Calculated properties

* monoclinic β-Ga2O3 (C2/m) with 1.67% of the Ga atoms replaced by Pb (6.3×10²⁰ cm⁻³), periodic supercell, dopant charge state q = 0, site next to 6 O, undoped r2SCAN cell parameters, site point group m, SOC not included: TASK on r2SCAN geometries (remark: not checked against measurements; another form is close in energy, and other methods may prefer it) calculated mean energy of the minority-spin Pb s level in the gap (above the valence band edge) 3.11 eV, calculated bottom of the minority-spin Pb s level in the gap (above the valence band edge) 3.02 eV, calculated top of the minority-spin Pb s level in the gap (above the valence band edge) 3.13 eV, filling of the minority-spin Pb s level in the gap 0.0 %, share on Pb of the minority-spin Pb s level in the gap 40 %